Q: What does PET-OMat-S+D3(BJ) (machine-learned potential) give for IBrCl2 (Cm)?
A: The atomic volume is 34.0 Å3/atom.

Q: What does PBEsol give for orthorhombic Pt₃AlTa (Cmcm)?
A: The atomic volume is 15.5 Å3/atom.

Task: estimate the MACE-MPA-0 (machine-learned potential) result for ScRhTe (F-43m).
Answer: atomic volume 20.8 Å3/atom

Q: What does r²SCAN give for monoclinic AlY₃GeO₈ (Cm)?
A: The atomic volume is 13.0 Å3/atom.

Task: estimate the HSE06+D3(BJ) result for monoclinic Sn₂ZrSe₆ (C2/m).
Answer: atomic volume 24.6 Å3/atom

Q: What does PET-MAD-S 1.6 (machine-learned potential) give for tetragonal Cs₂SeI₄ (I4/mmm)?
A: The atomic volume is 51.8 Å3/atom.

Task: estimate the r²SCAN result for tetragonal Ga₄Co₂Fe (I4/mmm) (remark: doubtful).
Answer: atomic volume 13.3 Å3/atom

Task: estimate the PET-OMAD-S (machine-learned potential) result for CsSbO2 (C2/c).
Answer: atomic volume 23.6 Å3/atom